Computed values

The neutral point defect O_i in Cl6 Fe1 Fr2 Na1 (Fm-3m) (30-atom cell) was studied in r2SCAN, where its largest shift of a host atom equals 0.304 Å. The (100) surface of Hf2RuSi2 (P4/mbm) (9.4 Å film) was studied in MACE-MPA-0 (machine-learned potential), where its surface energy equals 2.2 J/m2. Within r2SCAN, Sb substituting for Cd in Mg2CdZn2O5 (I-4m2) (1 in 5) (remark: doubtful) is found to have a substitution energy of 2.0 eV. Within BEEF-vdW, the Au1 La1 Zn2(001) surface (Cmcm) (13.5 Å film) is found to have a work function of 4.0 eV. The point defect Sr_La in Ba2 La1 O6 Ru1 (P-1) (1 in 4) was studied in r2SCAN+D3(BJ) (remark: not the ground state; doubtful: it includes the strain energy of another functional's geometry), where its substitution energy equals 3.0 eV. A neutral Pb vacancy in MgPb2SnS4 (P-1) (32-atom cell) was studied in DD-r2SCANH, where its theoretical widest gap near the Fermi level equals 0.994 eV and its theoretical gap between filled and empty levels equals 0.994 eV. Ca1 Rh2 Si2 (I4/mmm) was studied in HSE06, where its theoretical band gap equals 0.0 eV. Within PBEsol+DMFT, Sn substituting for Cr in AlB2-type CrB2 (P6/mmm) (12.5% Sn) is found to have a largest lasting moment of a d shell in the paramagnet of 1.551 μB and a largest instantaneous moment of a d shell of 2.404 μB. The (100) surface of BaMg2Si2 (I4/mmm) (6.9 Å film) was studied in r2SCAN+SOC, where its work function equals 3.5 eV. Ag2 Bi1 O3 (Pnn2) was studied in HSE06, where its theoretical gap between filled and empty levels equals 1.603 eV. Within SevenNet-l3i5+D3(BJ) (machine-learned potential), the point defect Cl_F in F1 H2 K3 (I4/mmm) (1 in 9) is found to have a substitution energy of 1.7 eV. the Ag8 In1(100) surface (I4/mmm) (13.0 Å film) was studied in HSEsol (remark: doubtful), where its work function equals 4.1 eV.